Within PET-MAD-S 1.6 (machine-learned potential), CsCaHClF (Pmmm) (remark: doubtful: the cell and its end members may not have kept one structure) is found to have a formation energy referenced to the P4/mmm phases of CsCaHF₂ and CsCaHCl₂ of 52.02 meV/atom. Within HSE06, a (001) slab of zirconium titanium silicide (ZrTiSi) (I4/mmm) (7.3 Å thick film) (remark: doubtful: it includes the strain energy of another functional's geometry) is found to have a surface formation energy of 1.8 J/m². Within HSE06, Y_Ta in A15 Ta₃Sn (sublattice concentration 1/24) is found to have a N(E) within ~0.4 eV of EF of 0.715 states/eV per atom. Y₃PBi₂ (101̄0) (P3̄m1) (7.3 Å thick film) was studied in PBEsol, where its N(E) within ~0.2 eV of EF equals 0.765 states/eV per atom. Within HSE12s, a (101̄0) slab of Mg₆MnGa₂ intermetallic (film thickness ~14 Å, plane indexed on the ordered lattice, Sn replacing the outermost Ga atoms) is found to have a theoretical band gap Eg of 0.0 eV. In₃P₂As (100) (C2) (18.9 Å thick film) was studied in HSE06, where its surface formation energy equals 0.6 J/m². Within r2SCAN, a (001) slab of NiAu₂ intermetallic (~13 Å thick, outermost Au replaced by Ag) is found to have a net spin moment of 0.2 μB/atom. Within r²SCAN+rVV10, a vanadium-on-W substitution in WMoSe₂Te₂ (P3̄m1) (sublattice concentration 1/6) (remark: doubtful) is found to have a total spin magnetic moment of the cell of 0.248 μB and a largest atomic spin magnetic moment of 0.285 μB. Within PBEsol, a (101) slab of Ba₅CaMg₄ intermetallic (P4/mmm) (16.7 Å thick film) is found to have a surface formation energy of 0.5 J/m². Rh₃Cu₅ intermetallic (R3̄m) was studied in vdW-DF-C09, where its N(E) within ~0.4 eV of EF equals 0.922 states/eV per atom. Ba₂P₇Br (P2₁/m) was studied in DD-r²SCANH, where its theoretical widest band gap in the vicinity of the Fermi level equals 2.658 eV and its theoretical gap between the highest occupied and lowest unoccupied levels equals 2.658 eV. Neutral Ga_Bi in bismuth gallium tin telluride (BiGaSnTe) (R3m) (28-atom supercell, referenced to the pure elements) was studied in rMS-RPBEl (remark: doubtful: it includes the strain energy of another functional's geometry), where its ΔEf equals 0.5 eV. Within HSE03, neutral v_Sn in Pd₅CuSn₂ intermetallic (Pbam) (supercell size: 32 atoms) is found to have a N(E) within ~0.4 eV of EF of 0.217 states/eV per atom. yttrium tin telluride (Y₃SnTe₂) (C2/m) was studied in HSE06, where its N(E) within ~0.4 eV of EF equals 0.291 states/eV per atom. Within r²SCAN+D3(BJ), Nb₂W₂S₅Te₃ (P3m1) is found to have an a-axis lattice constant of 3.370 angstrom and a lattice constant c of 26.01 angstrom. A (110) slab of RuCu₂Al₃ intermetallic (P4/mmm) (12.8 Å thick film) was studied in PBEsol, where its vacuum work function equals 4.7 eV. Cd₅S₂Se₃ (100) (Imm2) (6.3 Å thick film) was studied in r2SCAN, where its theoretical band gap Eg equals 2.0 eV. Within PBEsol, strontium molybdenum fluoride (SrMoF₆) (C2) is found to have a R(589 nm) of 5.364 %, a 589 nm refractive index of 1.603, an optical extinction coefficient at a wavelength of 589 nm of 0.000, a 193 nm refractive index of 1.700 and an optical extinction coefficient at a wavelength of 193 nm of 0.711. Within r2SCAN, a neutral Nb vacancy (site 1 of 4) in Ta2Nb4C3 (Cm) (27-atom cell, from the pure elements) is found to have a ΔEf of 4.9 eV. Within PBEsol+U+D3(BJ), lithium silver oxide (Li₅AgO₄) (C2/m) is found to have a theoretical band gap Eg of 1.4 eV. Within r2SCAN, CoNiMn₂ intermetallic (P4/mmm) is found to have a crystal density of 7.875 g/cc, an average nearest-neighbor distance ⟨dNN⟩ of 2.498 angstrom, a mean nearest-neighbour (NN) distance of nickel for a coordination number of 8 of 2.498 angstrom and a mean nearest-neighbour (NN) distance of cobalt for a coordination number of 8 of 2.498 angstrom. A (001) slab of MnPd₄ intermetallic (I4/m) (7.8 Å thick film) was studied in PBEsol (remark: not the ground state), where its theoretical band gap Eg equals 0.0 eV. ZrTiV₃Ir intermetallic (R3m) was studied in PBEsol, where its volume per atom equals 15 Å³/atom. A neutral Cr interstitial in AgCrTiS4 (P2/m) (28-atom cell) was studied in N12-SX (remark: doubtful), where its theoretical widest band gap in the vicinity of the Fermi level equals 0.358 eV. Neutral v_Pd (site 1 of 3) in Yb₃Pd₄ intermetallic (R3̄) (Pd-rich limit, 28-atom supercell) was studied in r²SCAN+D3(BJ)-ATM, where its ΔEf equals 1.3 eV. CaMg₂P₂O₈ (P3̄) was studied in r2SCAN, where its average electron effective mass equals 0.51 mₑ. Within PBEsol, Mn substituting for Hf in 1T-HfS2 (P-3m1) (1 in 9) (remark: doubtful: it includes the strain energy of another functional's geometry) is found to have a substitution energy of 3.6 eV. Within optB88-vdW, neutral v_Ti (next to 1 Al, 12 Mn and 3 Ti) in Ti₃Mn₈Al intermetallic (P3m1) (supercell size: 36 atoms) is found to have a N(E) within ~0.4 eV of EF of 1.174 states/eV per atom. CaAg₂GeF₈ (010) (Cmmm) (11.4 Å thick film) was studied in PBEsol+D3, where its electron affinity χ equals 4.5 eV. Ru2Co3 (C2/m) was studied in HSE06, where its net spin moment equals 1.7 μB/atom. Mn₄BeSn₇ intermetallic (Immm) (intermediate pair configuration) was studied in HSE06, where its N(E) within ~0.4 eV of EF equals 0.406 states/eV per atom, its DOS spin polarization near EF equals -31.66 %, its total spin magnetic moment of the cell equals 26.5 μB and its largest atomic spin magnetic moment equals 3.689 μB. barium thallium antimonide (BaTlSb) (P6₃mc) was studied in vdW-DF3-opt2, where its hole effective mass (harmonic mean over directions) equals 0.484 mₑ.